First-principles data

formula  case  functional  remark  result
surface reaction CH$_3$CH$_2$I_ads → CH$_3$CHI_ads + H_ads on Ir(111) with 11.6 × 10¹⁴ cm⁻² of preadsorbed F  surface cell area 1.03 nm²  harmonic transition-state theory on rev-vdW-DF2  this method missed its lab check on clean surfaces' barriers  log10(k$_f$/s⁻¹) at 200 °C 4.9; log10(k$_f$/s⁻¹) at 300 °C 6.1; log10(k$_f$/s⁻¹) at 400 °C 7.0; log10 of the reverse reaction rate per site in s⁻¹ at unit coverages and 300 °C 5.2
RuF5* → RuF4* + F* on Ru(0001) already carrying 7.9 × 10¹⁴ CO/cm²  in-plane cell area 1.02 nm²  harmonic transition-state theory on RPBE//rev-vdW-DF2  may be too fast, as any rise to the separated fragments isn't counted  log10(k$_f$/s⁻¹) at 200 °C 11.8; log10(k$_f$/s⁻¹) at 300 °C 12.1; log10(k$_f$/s⁻¹) at 400 °C 12.3; decadic logarithm of the reactive sticking coefficient at 300 °C in the absence of blocking by the layer -1.3
reaction MoH(EtCp)* → MoH* + (EtCp)* on Mo(110)  -  harmonic transition-state theory on rev-vdW-DF2  this method missed its lab check on barriers; an adsorbate's ring lies on the surface, and has nearly left its metal; the saddle has no imaginary mode on a rigid slab  log10(k$_f$/s⁻¹) at 200 °C 7.6; log10(k$_f$/s⁻¹) at 300 °C 8.6; log10(k$_f$/s⁻¹) at 400 °C 9.3
the reaction Rh(EtCp)(chd)* → Rh(EtCp)* + chd* on Rh(111) precovered with 10.2 H per nm²  1.57 nm² cell, chd: 1,3-cyclohexadiene  harmonic transition-state theory on optB88-vdW//rev-vdW-DF2  the same calculation in rev-vdW-DF2 missed its lab check on clean surfaces' barriers; DFT didn't follow the whole path; may be too fast, as any rise to the separated fragments isn't counted  log10(k$_f$/s⁻¹) at 200 °C -12.4; log10(k$_f$/s⁻¹) at 300 °C -8.5; log10(k$_f$/s⁻¹) at 400 °C -5.6; decadic logarithm of the reactive sticking coefficient at 300 °C in the absence of blocking by the layer -14.0